Calculated properties

F-43m SiGe containing 2.2×10²⁰ cm⁻³ of B_Ge defects (0.926% of Ge sites), ordered alloy supercell, periodic charge-neutral doping, pristine r2SCAN lattice constants, SOC not included
functional: r²SCAN
remark: not checked against measurements
L-valley offset from the conduction band edge in the undoped material: 0.421 eV
change with doping in the height of the L valley above the conduction band edge: -0.006 eV

F-43m GaAs containing 8.1×10²⁰ cm⁻³ of Si_Ga defects (3.7% of Ga sites), periodically repeated neutral dopants, lattice constants fixed at the undoped r2SCAN values, no SOC
functional: TASK on r2SCAN geometries
remark: not checked against measurements
L-valley offset from the conduction band edge in the undoped material: 0.337 eV
change with doping in the height of the L valley above the conduction band edge: 0.002 eV

Sn-substituted GaAs (F-43m, Ga-site dopant fraction 6.25%, dopant concentration 1.4×10²¹ cm⁻³), periodically repeated neutral dopants, lattice constants fixed at the undoped r2SCAN values, no SOC
functional: LAK on r2SCAN geometries
remark: not checked against measurements
L-valley offset from the conduction band edge in the undoped material: 0.276 eV
change with doping in the height of the L valley above the conduction band edge: 0.011 eV

Sn-substituted SiGe (F-43m, Si-site dopant fraction 6.25%, dopant concentration 1.5×10²¹ cm⁻³), ordered alloy supercell, periodic charge-neutral doping, pristine r2SCAN lattice constants, SOC not included
functional: TASK on r2SCAN geometries
remark: not checked against measurements
L-valley offset from the conduction band edge in the undoped material: 0.541 eV
change with doping in the height of the L valley above the conduction band edge: 0.030 eV

F-43m SiGe containing 3.7×10²⁰ cm⁻³ of N_Si defects (1.56% of Si sites), ordered alloy supercell, periodic charge-neutral doping, pristine r2SCAN lattice constants, SOC not included
functional: TASK on r2SCAN geometries
remark: not checked against measurements
L-valley offset from the conduction band edge in the undoped material: 0.541 eV
change with doping in the height of the L valley above the conduction band edge: 0.026 eV

SiGe (F-43m) with N on 3.12% of the Si sites (7.3×10²⁰ cm⁻³), ordered alloy, periodic array of neutral dopants, at the undoped r2SCAN lattice, no spin-orbit coupling
functional: r²SCAN
remark: not checked against measurements
L-valley offset from the conduction band edge in the undoped material: 0.421 eV

S-substituted GaAs (F-43m, As-site dopant fraction 6.25%, dopant concentration 1.4×10²¹ cm⁻³), periodically repeated neutral dopants, lattice constants fixed at the undoped r2SCAN values, no SOC
functional: TASK on r2SCAN geometries
remark: not checked against measurements
L-valley offset from the conduction band edge in the undoped material: 0.340 eV
change with doping in the height of the L valley above the conduction band edge: 0.112 eV

Ge-substituted GaAs (F-43m, As-site dopant fraction 6.25%, dopant concentration 1.4×10²¹ cm⁻³), periodically repeated neutral dopants, lattice constants fixed at the undoped r2SCAN values, no SOC
functional: TASK on r2SCAN geometries
remark: not checked against measurements
L-valley offset from the conduction band edge in the undoped material: 0.340 eV
change with doping in the height of the L valley above the conduction band edge: -0.042 eV

P-substituted SiGe (F-43m, Ge-site dopant fraction 6.25%, dopant concentration 1.5×10²¹ cm⁻³), ordered alloy supercell, periodic charge-neutral doping, pristine r2SCAN lattice constants, SOC not included
functional: TASK on r2SCAN geometries
remark: not checked against measurements
L-valley offset from the conduction band edge in the undoped material: 0.541 eV
change with doping in the height of the L valley above the conduction band edge: -0.010 eV

F-43m SiGe containing 7.3×10²⁰ cm⁻³ of Al_Si defects (3.12% of Si sites), ordered alloy supercell, periodic charge-neutral doping, pristine r2SCAN lattice constants, SOC not included
functional: HSE06 on r2SCAN geometries
remark: not checked against measurements
L-valley offset from the conduction band edge in the undoped material: 0.427 eV
change with doping in the height of the L valley above the conduction band edge: 0.022 eV

F-43m SiGe containing 3.7×10²⁰ cm⁻³ of C_Si defects (1.56% of Si sites), ordered alloy supercell, periodic charge-neutral doping, pristine r2SCAN lattice constants, SOC not included
functional: r²SCAN
remark: not checked against measurements
L-valley offset from the conduction band edge in the undoped material: 0.421 eV
change with doping in the height of the L valley above the conduction band edge: -0.077 eV

SiGe (F-43m) with Tl on 1.56% of the Ge sites (3.7×10²⁰ cm⁻³), ordered alloy, periodic array of neutral dopants, at the undoped r2SCAN lattice, no spin-orbit coupling
functional: TASK on r2SCAN geometries
remark: not checked against measurements
L-valley offset from the conduction band edge in the undoped material: 0.541 eV
change with doping in the height of the L valley above the conduction band edge: -0.007 eV

F-43m SiGe containing 8.7×10²⁰ cm⁻³ of C_Ge defects (3.7% of Ge sites), ordered alloy supercell, periodic charge-neutral doping, pristine r2SCAN lattice constants, SOC not included
functional: r²SCAN
remark: not checked against measurements
L-valley offset from the conduction band edge in the undoped material: 0.421 eV

SiGe (F-43m) with Pb on 6.25% of the Si sites (1.5×10²¹ cm⁻³), ordered alloy, periodic array of neutral dopants, at the undoped r2SCAN lattice, no spin-orbit coupling
functional: TASK on r2SCAN geometries
remark: not checked against measurements
L-valley offset from the conduction band edge in the undoped material: 0.541 eV
change with doping in the height of the L valley above the conduction band edge: -0.015 eV

F-43m GaAs containing 6.9×10²⁰ cm⁻³ of Mg_Ga defects (3.12% of Ga sites), periodically repeated neutral dopants, lattice constants fixed at the undoped r2SCAN values, no SOC
functional: r²SCAN
remark: not checked against measurements
L-valley offset from the conduction band edge in the undoped material: 0.409 eV
change with doping in the height of the L valley above the conduction band edge: 0.003 eV

F-43m GaAs containing 3.4×10²⁰ cm⁻³ of Mg_Ga defects (1.56% of Ga sites), periodically repeated neutral dopants, lattice constants fixed at the undoped r2SCAN values, no SOC
functional: LAK on r2SCAN geometries
remark: not checked against measurements
L-valley offset from the conduction band edge in the undoped material: 0.271 eV
change with doping in the height of the L valley above the conduction band edge: -0.001 eV

F-43m SiGe containing 3.7×10²⁰ cm⁻³ of Bi_Ge defects (1.56% of Ge sites), ordered alloy supercell, periodic charge-neutral doping, pristine r2SCAN lattice constants, SOC not included
functional: TASK on r2SCAN geometries
remark: not checked against measurements
L-valley offset from the conduction band edge in the undoped material: 0.541 eV
change with doping in the height of the L valley above the conduction band edge: 0.026 eV

F-43m GaAs containing 3.4×10²⁰ cm⁻³ of Zn_Ga defects (1.56% of Ga sites), periodically repeated neutral dopants, lattice constants fixed at the undoped r2SCAN values, no SOC
functional: LAK on r2SCAN geometries
remark: not checked against measurements
L-valley offset from the conduction band edge in the undoped material: 0.271 eV
change with doping in the height of the L valley above the conduction band edge: 0.000 eV

GaAs (F-43m) with N on 3.12% of the As sites (6.9×10²⁰ cm⁻³), periodic array of neutral dopants, at the undoped r2SCAN lattice, no spin-orbit coupling
functional: HSE06 on r2SCAN geometries
remark: not checked against measurements
L-valley offset from the conduction band edge in the undoped material: 0.411 eV
change with doping in the height of the L valley above the conduction band edge: 0.547 eV

F-43m GaAs containing 6.9×10²⁰ cm⁻³ of S_As defects (3.12% of As sites), periodically repeated neutral dopants, lattice constants fixed at the undoped r2SCAN values, no SOC
functional: HSE06 on r2SCAN geometries
remark: not checked against measurements
L-valley offset from the conduction band edge in the undoped material: 0.411 eV
change with doping in the height of the L valley above the conduction band edge: 0.112 eV

GaAs (F-43m) with Si on 6.25% of the As sites (1.4×10²¹ cm⁻³), periodic array of neutral dopants, at the undoped r2SCAN lattice, no spin-orbit coupling
functional: LAK on r2SCAN geometries
remark: not checked against measurements
L-valley offset from the conduction band edge in the undoped material: 0.276 eV
change with doping in the height of the L valley above the conduction band edge: -0.064 eV

GaAs (F-43m) with C on 3.7% of the As sites (8.1×10²⁰ cm⁻³), periodic array of neutral dopants, at the undoped r2SCAN lattice, no spin-orbit coupling
functional: TASK on r2SCAN geometries
remark: not checked against measurements
L-valley offset from the conduction band edge in the undoped material: 0.337 eV
change with doping in the height of the L valley above the conduction band edge: 0.222 eV

P-substituted SiGe (F-43m, Si-site dopant fraction 6.25%, dopant concentration 1.5×10²¹ cm⁻³), ordered alloy supercell, periodic charge-neutral doping, pristine r2SCAN lattice constants, SOC not included
functional: HSE06 on r2SCAN geometries
remark: not checked against measurements
L-valley offset from the conduction band edge in the undoped material: 0.426 eV
change with doping in the height of the L valley above the conduction band edge: -0.024 eV

F-43m SiGe containing 3.7×10²⁰ cm⁻³ of B_Ge defects (1.56% of Ge sites), ordered alloy supercell, periodic charge-neutral doping, pristine r2SCAN lattice constants, SOC not included
functional: r²SCAN
remark: not checked against measurements
L-valley offset from the conduction band edge in the undoped material: 0.421 eV
change with doping in the height of the L valley above the conduction band edge: -0.011 eV

SiGe (F-43m) with Al on 3.12% of the Ge sites (7.3×10²⁰ cm⁻³), ordered alloy, periodic array of neutral dopants, at the undoped r2SCAN lattice, no spin-orbit coupling
functional: LAK on r2SCAN geometries
remark: not checked against measurements
L-valley offset from the conduction band edge in the undoped material: 0.451 eV
change with doping in the height of the L valley above the conduction band edge: 0.024 eV

F-43m GaAs containing 6.9×10²⁰ cm⁻³ of Si_Ga defects (3.12% of Ga sites), periodically repeated neutral dopants, lattice constants fixed at the undoped r2SCAN values, no SOC
functional: LAK on r2SCAN geometries
remark: not checked against measurements
L-valley offset from the conduction band edge in the undoped material: 0.269 eV
change with doping in the height of the L valley above the conduction band edge: 0.040 eV

C-substituted SiGe (F-43m, Ge-site dopant fraction 6.25%, dopant concentration 1.5×10²¹ cm⁻³), ordered alloy supercell, periodic charge-neutral doping, pristine r2SCAN lattice constants, SOC not included
functional: r²SCAN
remark: not checked against measurements
L-valley offset from the conduction band edge in the undoped material: 0.421 eV

F-43m SiGe containing 8.7×10²⁰ cm⁻³ of Sb_Si defects (3.7% of Si sites), ordered alloy supercell, periodic charge-neutral doping, pristine r2SCAN lattice constants, SOC not included
functional: r²SCAN
remark: not checked against measurements
L-valley offset from the conduction band edge in the undoped material: 0.421 eV
change with doping in the height of the L valley above the conduction band edge: -0.003 eV

Si-substituted GaAs (F-43m, Ga-site dopant fraction 6.25%, dopant concentration 1.4×10²¹ cm⁻³), periodically repeated neutral dopants, lattice constants fixed at the undoped r2SCAN values, no SOC
functional: LAK on r2SCAN geometries
remark: not checked against measurements
L-valley offset from the conduction band edge in the undoped material: 0.276 eV
change with doping in the height of the L valley above the conduction band edge: 0.004 eV

F-43m SiGe containing 3.7×10²⁰ cm⁻³ of Sb_Si defects (1.56% of Si sites), ordered alloy supercell, periodic charge-neutral doping, pristine r2SCAN lattice constants, SOC not included
functional: r²SCAN
remark: not checked against measurements
L-valley offset from the conduction band edge in the undoped material: 0.421 eV
change with doping in the height of the L valley above the conduction band edge: -0.009 eV

Al-substituted SiGe (F-43m, Ge-site dopant fraction 6.25%, dopant concentration 1.5×10²¹ cm⁻³), ordered alloy supercell, periodic charge-neutral doping, pristine r2SCAN lattice constants, SOC not included
functional: HSE06 on r2SCAN geometries
remark: not checked against measurements
L-valley offset from the conduction band edge in the undoped material: 0.426 eV
change with doping in the height of the L valley above the conduction band edge: 0.074 eV

Mg-substituted GaAs (F-43m, Ga-site dopant fraction 6.25%, dopant concentration 1.4×10²¹ cm⁻³), periodically repeated neutral dopants, lattice constants fixed at the undoped r2SCAN values, no SOC
functional: r²SCAN
remark: not checked against measurements
L-valley offset from the conduction band edge in the undoped material: 0.411 eV
change with doping in the height of the L valley above the conduction band edge: -0.041 eV